Crystal; Functional; Hirshfeld stockholder charge on the first product's molybdenum atom [e]; Interatomic distance R(Si-Br) of the newly created bond in the second product [angstrom]; Mayer bond order between the newly bonded Si and Br atoms in the second product; Hirshfeld charge on Si in the second product [e]
abstraction MoBr4(g) + SiCl3(g) → MoBr3(g) + SiBrCl3(g); ωB97X-D3(BJ); 0.47; 2.18; 1.25; 0.32